Computed values

rocksalt magnesium oxide, boron on the magnesium site complexed with sodium on the magnesium site, lowest-energy configuration for each charge state by DD-r2SCAN (remark: the supercell may bias an open shell's anisotropy; not checked against measurements) => minimum principal component of the elastic dipole tensor, charge state +1, Fermi level at the valence band maximum (positive for expansion) 5.4 eV, middle of the three eigenvalues of the elastic dipole P, charge state q = +1, Fermi level pinned at the VBM, P > 0 for expansion 9.6 eV, most positive principal value of the elastic dipole tensor for charge state +1, Fermi level pinned at the VBM (positive for an expansive defect) 13.1 eV
interstitial Si near the interface of HfO2/SiO2 on Si(001), 1.7 Å into the amorphous SiO2 from interface 2, the first interface of SiO2 with HfO2, bonded to 2 O at charge +2, bonded to 3 O + 1 Si at charge 0, Fermi level at the VBM of Si, against Si by HISS (remark: one site in one model; includes a wider rearrangement of the stack; the defect moves or rebonds away from this site; not checked against measurements) => formation energy, charge state 0 2.89 eV
surface dissociation step CHC* + * → C2* + H* on Al/Ru-terminated RuAl(110) by harmonic transition-state theory on rev-vdW-DF2 (remark: this method missed its lab check on barriers) => log10 of the forward rate constant in s⁻¹ at 200 °C 2.0, log10 of the forward rate constant in s⁻¹ at 300 °C 4.0, log10 of the forward rate constant in s⁻¹ at 400 °C 5.5, log10(k_rev/s⁻¹) at 300 °C, per site at unit coverages 5.7
amorphous indium zinc oxide with an atomic In:Zn ratio of 2:1, O atom (bonded to 2 In and 2 Zn at 1.94 to 2.22 Å), sample 7, generated by quenching, no defect introduced by HSE06 on r2SCAN geometries (remark: such values missed their lab check; a learned potential made the glass) => ¹⁷O C_Q 2.06 MHz
gas-phase reaction HfCpF3 → HfCpF2 + F by a collision-limit estimate on ωB97M(2)//PBE0-D3(BJ) (remark: not checked against measurements) => upper-limit estimate of log10(k_∞ / s⁻¹) at T = 200 °C -54.0, upper-limit estimate of log10(k_∞ / s⁻¹) at T = 300 °C -41.6, upper-limit estimate of log10(k_∞ / s⁻¹) at T = 400 °C -32.9
wurtzite gallium nitride, aluminum on the gallium site complexed with calcium on the gallium site, charge +1, spin 1, about C1 symmetry, nucleus: N with 3 Ga at 1.96 to 1.98 Å and 1 Ca at 2.26 Å, 3.84 Å from the atom with the most spin by HSE => ¹⁴N A-tensor eigenvalue of smallest magnitude -4.16 MHz, principal component of A(¹⁴N) with the second-largest magnitude -4.19 MHz, principal ¹⁴N hyperfine coupling constant of largest magnitude 48.6 MHz, core contribution to A_iso(¹⁴N) -17.9 MHz
wurtzite aluminum nitride, carbon on the nitrogen site complexed with germanium on the aluminum site, charge +1, spin 1/2, about Cs symmetry, nucleus: C with 1 Ge at 1.89 Å and 3 Al at 1.97 to 2.10 Å, part of the defect and with the most spin by PBEsol on HSE06 geometries => isotropic ¹³C hyperfine coupling constant 28.4 MHz, ¹³C anisotropic hyperfine parameter b (A∥ = a + 2b) 45.5 MHz, atomic spin population (Voronoi partitioning) 0.505 electrons
hydroxylated α-Al2O3(0001), with 15.3 bridging OH per nm², surface O atom (bonded to H and 2 Al, and to Ga of the adsorbate; donating 2 H bonds to O; 0.1 Å above the adsorbate-free surface's top heavy atom) beside the adsorbed product of the step O-H* + GaEt3 → O-GaEt2* + C2H6, coverage 0.73 per nm² by PBEsol ΔSCF on r2SCAN+rVV10 geometries (remark: its lab check passed, but had no case like this; the product may have lower forms) => BE(O 1s) relative to E_vac of the surface prior to adsorption (single-line experimental calibration) 536.20 eV, O 1s CLS relative to the substrate component 1.86 eV